First-principles data

## the reaction Ru(tmm)(CO)3(g) + 4 (CH3)2NNH2(g) → Ru(s) + 4 CH3NCH2(g) + 4 HCN(g) + 3 CO(g) + 7 H2(g), tmm: trimethylenemethane
r2SCAN+rVV10//rev-vdW-DF2 results
remark: this method missed its lab check, putting depositions too far uphill
electronic reaction energy: 10.97 eV
reaction free energy with each gas at 1 bar (200 °C): -0.15 eV
reaction free energy with each gas at 1 bar (300 °C): -2.02 eV
reaction free energy with each gas at 1 bar (400 °C): -3.91 eV

## reaction MoF6(g) + 3 chd(g) → Mo(s) + 3 C6H6(g) + 6 HF(g), chd: 1,3-cyclohexadiene
rev-vdW-DF2 results
remark: this method missed its lab check, putting depositions too far uphill
electronic reaction energy: 0.87 eV
reaction free energy with each gas at 1 bar (200 °C): -2.54 eV
reaction free energy with each gas at 1 bar (300 °C): -3.20 eV
reaction free energy with each gas at 1 bar (400 °C): -3.87 eV